{"formula": "HfO2", "sg": "Pca21", "case": "Ti on Hf's site next to interstitial H, charge +1, C1 symmetry, local vibrational mode: the highest of 3, mainly a stretch of O-H", "xc": "PBEsol at r2SCAN's lattice", "remark": "rough, as the stretch pulls hard on its neighbours", "mode frequency (harmonic) [1/cm]": 3223}
{"formula": "Q³ α-cristobalite SiO2(101) surface (4.9 SiOH nm⁻²)", "case": "band of the O-H stretch of weakly hydrogen-bonded OH bonded to Hf and Si (one mode per cell) at the reacting site after the step O-HfBr3* + H2S → O-HfBr2(SH)* + HBr (earlier: HfBr4 binds at O-H and loses Br as HBr), 1.6 nm² cell", "xc": "PBEsol", "remark": "such values missed their lab check in r2SCAN+rVV10; the product may have lower forms", "harmonic normal-mode frequency [1/cm]": 3361}